- ordered In0.5Ga0.5S, neutral vacant Ga site in a sheet, cell size N_atoms = 36: PBEsol (remark: doubtful: the moment doesn't fit the electron count, so bands are partly filled on this k-mesh) net μ_spin per cell 0.505 μB, largest local spin magnetic moment μ_spin 0.030 μB
- ordered Hf0.5Zr0.5H2 (C2/m), (010)-oriented surface, 3.5 Å thick film: r2SCAN work function 2.61 eV
- W4RbCsO12 (F-43m): PET-OMAD-S (machine-learned potential) (remark: doubtful: the cell and its end members may not have kept one structure) mixing energy relative to CsW2O6 and RbW2O6 in the Fd-3m structure -0.081 meV per atom
- GeBi2Te4 (R-3m), neutral antisite Ge on the Te sublattice (3-fold site), pure-element reservoirs, 28-atom supercell: LDA (remark: doubtful: it includes the strain energy of another functional's geometry) ΔE_f 1.71 eV
- Sb2SeTe2, neutral vacant Sb site in a sheet, cell size N_atoms = 35: PBEsol (remark: doubtful) work function 5.00 eV
- zeta′-SnAu5: PBE (remark: doubtful) DOS within ~0.4 eV of E_F 0.271 states/eV per atom
- TiMoS4 (Pm): LDA ΔH_f -1.19 eV atom⁻¹
- GaInAl2O6 (P-3m1), (10-10)-oriented surface, 5.4 Å thick film: LDA surface energy 1.21 J m-2
- Ni2TlSe2 (I4/mmm): PBE DOS within ~0.2 eV of E_F 0.926 states/eV per atom
- ordered Mg0.75Zn0.25O (C2/m): PBEsol lattice constant a 9.906 Å, cell length b 2.992 Å, unit cell dimension c 5.175 Å, crystallographic density D_x 4.448 g cm⁻³, average distance from each atom to its closest neighbor 2.105 Å, conventional-cell β 100.0 deg
- chromium sulfide bromide (Pmmn), 2D slab, 1L: rev-vdW-DF2 E_vac − E_CBM 5.50 eV
- WMoSi4 (C2/m), (100) surface, 7.8 Å film: PBE work function 4.45 eV